DFT results

AlB2-type HfB2 (P6/mmm), (10-12) surface by DFT-r2SCAN => γ$_{surf}$ 3.7 J m⁻²
Gd-Ni-In compound Gd$_{3}$Ni$_{6}$In$_{2}$ (Im$\bar{3}$m), (111) face by DFT-r2SCAN (remark: perhaps lowered by a distortion) => γ$_{surf}$ 1.3 J m⁻²
ordered AgAlTe$_{0.4375}$Se$_{1.5}$S$_{0.0625}$(24$\bar{1}$) (C2) by DFT-r2SCAN => γ$_{surf}$ 0.4 J m⁻²
PbGeS$_{2}$(110) (Pmc2$_{1}$) by r²SCAN+rVV10 => γ$_{surf}$ 0.4 J m⁻²
lithium nickel tin oxide LiNiSnO$_{4}$ (Imma), (110) face by DFT-r2SCAN => γ$_{surf}$ 1.0 J m⁻²
cadmium beryllium ruthenium oxide Cd$_{15}$Be$_{8}$RuO$_{24}$ (P1), (010) face by DFT-r2SCAN (remark: may be polar) => γ$_{surf}$ 0.9 J m⁻²
Ti$_{4}$BN$_{2}$(31$\bar{1}$) (C2/m) by DFT-r2SCAN => γ$_{surf}$ 1.8 J m⁻²
strontium copper fluoride SrCuF$_{4}$ (I4/mcm), (101) face by r²SCAN+U+rVV10 => γ$_{surf}$ 0.8 J m⁻²
lithium hafnium silicide LiHf$_{24}$Si$_{15}$ (Imm2), (110) face by DFT-r2SCAN => γ$_{surf}$ 2.1 J m⁻²
scandium germanide Sc$_{5}$Ge$_{3}$ (P6$_{3}$/mcm), (0001) face by DFT-PBEsol => γ$_{surf}$ 1.4 J m⁻²
rubidium lithium yttrium iodide Rb$_{2}$LiYI$_{6}$ (Fm$\bar{3}$m), (111) face, alt. termination by DFT-r2SCAN => γ$_{surf}$ 0.2 J m⁻²
strontium tin oxide Sr$_{2}$SnO$_{4}$ (Pbam), (001) face by DFT-r2SCAN => γ$_{surf}$ 1.0 J m⁻²